DFT results

compound	space group	case	theory	remark	result
zinc-blende ZnSe	F-43m	Be on Zn's site, neutral, 1e20 defects/cm³	PBEsol (partly with r2SCAN force constants) + T-matrix and Boltzmann transport	the same calculation in r2SCAN missed its lab check; a lower structure may have been missed; this charge state may not be the stable one	lattice thermal conductivity at 300 K (with only the defect's mass change) 16.6 W/(m K); lattice thermal conductivity at 300 K (with only the defect's force-constant change) 17.0 W/(m K)
CuAl2	I4/mcm	(110) surface, outer planes as cut: Al/Al2/Al/Cu2 at depths of 0.0/1.4/2.7/3.5 Å, axes: 6.0 × 6.0 × 4.9 Å	optB88-vdW//rev-vdW-DF2	not checked against measurements	work function 4.39 eV
CH3CCH adsorbed on the Si-terminated TaSi2(10-12) surface	-	-	r2SCAN+rVV10//rev-vdW-DF2	the same calculation in rev-vdW-DF2 missed its lab check	adsorption energy (negative if bound) -2.71 eV; formation energy (against CH4(g) and H2(g)) 2.60 eV
clean W(110)	-	H2 adsorbed on a full inhibitor layer of acetic acid (bound by AcOH → C2H3O2* + ½ H2; 7.4 per nm²), supercell area of 1.48 nm²	optB88-vdW//r2SCAN+rVV10	r2SCAN+rVV10 missed its lab check on layers' densities and losses	molecular adsorption energy (negative if bound) -0.06 eV
polar o-ZrO2 with 6.25% of the cations replaced by La and 1.56% of the O sites left vacant as compensation	-	σ = 0, Zr30La2O63 SQS (one configuration), homogeneous P reversal through P4_2/nmc	LDA	not checked against measurements	switching barrier 37.6 meV per formula unit; energy of the reversed state relative to the start, with the dopants left in place 35.3 meV per formula unit; spontaneous polarization (half the charge switched along c) 45.3 μC/cm²
Zr–N bond cleavage in Zr(OH)3-NHZr(OH)3 (a cluster model of an oxidized zirconium nitride surface) by HF2⁻ in aqueous solution	-	3 additional explicit waters, etchant concentration 1 mol/L, via initial coordination of the entering group to the metal	ωB97M-V/C-PCM//B3LYP-D4	this method missed its lab check; rough, as its top isn't a saddle; the metal has fewer neighbors than in many solids, so may react far more easily than its film; the metal may hold too few waters; ωB97M-V's barriers on metals are below measured ones; forms with a further bridge, which can be much lower, were left out	Gibbs energy barrier at 25 °C (largest rise from the reactants or any minimum reached first) 90.6 kJ/mol; log10 of the Eyring rate per bond in s⁻¹ (25 °C, 1 mol/L of etchant) -3.1
C40 molybdenum disilicide	-	B(i) center, at the chemical-potential limit giving the lowest formation energy, Δμ(B) = -0.05 eV (elemental reference)	r2SCAN with HSE06 band edges	an unsure finite-size correction; a lower state may be missing; not checked against measurements	formation energy with Fermi level at valence band top (charge +3) 3.01 eV; formation energy with Fermi level in mid gap 3.82 eV
wurtzite gallium nitride	-	Fe(Ga)-V(N) associate, charge 0, spin 2, about Cs symmetry, nucleus: N with 3 Ga at 1.91 to 1.94 Å and 1 Fe at 2.02 Å, 2.02 Å from the atom with the most spin, mean of 2 alike	DD-PBE0 on HSE06 geometries	-	isotropic ¹⁴N hyperfine coupling a 2.99 MHz; axial ¹⁴N hyperfine coupling b (A∥ = a + 2b) 0.58 MHz; quadrupole coupling eQVzz/h of ¹⁴N -0.88 MHz; net spin on the atom (in its Voronoi cell) 0.070 electrons
melt-quenched amorphous InGaZnO4 (quench rate 270 K/ps)	-	Ga atom (bonded to 5 O at 1.86 to 2.03 Å), defect-free, melt-quenched sample 4	HSE06 on r2SCAN geometries	such values missed their lab check; a learned potential made the glass; the sign means little, as η is near 1	quadrupole coupling C_Q of ⁷¹Ga 5.9 MHz
bare rutile TiO2(110)	-	ordered monolayer of the phosphonic acid C12H27O3P (R-PO(OH)2 → RPO3H* + H*, R = dodecyl, H* on a surface anion), molecular coverage 5.23 nm⁻², 2 per periodic cell	rev-vdW-DF2	this kind of calculation missed its lab check; sensitive to the slab's thickness; such tilts were far too large; not every molecule is bonded to the surface; protons moved, so the layer isn't quite the equation's product	mean tilt of the tails from the surface normal 24.5 degrees
wurtzite-structure Al0.67Sc0.33N with 16.7% of its cation sites occupied by Y	-	(0001) film, biaxial strain ε = +2%, one Al24Sc16Y8N48 quasirandom cell, no domain walls	PBEsol	the same calculation in r2SCAN+rVV10 missed its lab check	piezoelectric constant d33,f of a clamped film (along its normal) 31.79 pm/V
amorphous SiO2 between Ru(0001) electrodes with 1.1 more O per nm²	-	O atom (bonded to 2 Si at 1.60 to 1.62 Å with an angle of 157°; 3.8 Å into the amorphous SiO2 from the electrode's outer plane) in a stack	r2SCAN ΔSCF	atoms' shifts narrowly missed their lab check; one small model of the interface; the oxide's binding energies are probably too high	core-level O 1s binding energy (from the Fermi level, calibrated to one measured line) 532.13 eV
second transition state in the aqueous cleavage of the Si-O bond of Si(OH)3-OH by HF with acetic acid	-	3 further explicit waters, etchant at 1 mol/L, its parts already together, associative path; at this point: H transfer	ωB97M-V/SMD//B3LYP-D4	-	Si-O Wiberg bond order (bond to the leaving group) 0.71; intrinsic atomic orbital charge on the central Si 1.91 e; intrinsic atomic orbital charge on the leaving O -0.90 e
Cl on O's site in amorphous Ga2O3	-	at an O site originally bonded to Ga at 1.83 Å, Ga at 1.91 Å, Ga at 1.92 Å	HISS	a learned potential made the glass; not checked against measurements; one site in one model	reaction energy of filling the O vacancy (negative if favourable) (from ½Cl2, charge 0 when empty and +1 when filled, Fermi level at the conduction band minimum) -0.72 eV; reaction energy of filling the O vacancy (negative if favourable) (from ½Cl2, charge +2 when empty and +1 when filled, Fermi level at the conduction band minimum) -2.99 eV
β-silicon nitride	-	Re(Si) center, net spin moment: 0 μB for charge -3, 1 μB for charge -4	DD-r2SCAN	one charge is never the lowest (negative U); an unsure charge correction; such values missed their lab check	vertical photoionization energy (electron release from charge -4) 2.26 eV; vertical emission energy if radiative (hole capture at charge -4) 4.69 eV
zinc-blende GeSi	F-43m	Ni(Ge) center	r2SCAN with HSE06 band edges	less sure for a partly filled d or f shell; a charge may not be stable; this method missed its lab check	transition level above valence band (-1/-2) 0.89 eV; transition level below conduction band (-1/-2) 0.20 eV